- LaY2N3 (P-3m1): PBEsol formation energy -1.70 eV per atom
- Pb7Se6Te (C2/m): LDA bulk modulus 57 GPa
- Fe6InGe6 (P6/mmm): PBE magnetic moment 0.00 μB per atom
- ScBiMn2O6 (R3), ε_[0001] = +1.2%, uniaxial: PBEsol lattice constant a 5.317 Å, lattice constant c 14.00 Å, density 6.684 g/cm³, mean distance to the nearest neighbour 2.019 Å, shortest distance from Sc to its first shell of neighbours 2.111 Å, longest distance from Sc to its first shell of neighbours 2.172 Å